First-principles data

Calculations on AlF2/Mo(321) with rev-vdW-DF2 yield a closest Al(ads)–Mo(surf) contact of 2.69 Å, a closest F(ads)–Mo(surf) contact of 2.17 Å and a max. Al-F bond length (adsorbate) of 1.81 Å.